{"compound": "OH-terminated m-ZrO2(-111) (4.5 bridging OH nm⁻²)", "system": "surface Zr atom (bonded to 6 O, and to O of the adsorbate; 1.3 Å below the adsorbate-free surface's top heavy atom) beside reacted H2O2 (split into HO2 (on Zr) and H (on O)), θ = 0.75 nm⁻²", "method": "PBEsol ΔSCF on r2SCAN+rVV10 geometries", "remark": "its lab check passed, but had no case like this; its calibration, in a metal, may not carry over; other products may be lower; less sure for a transition metal in a compound", "E_B(Zr 3d5/2) (adsorbate-free surface E_vac = 0, calibrated to one experimental line) [eV]": 186.20}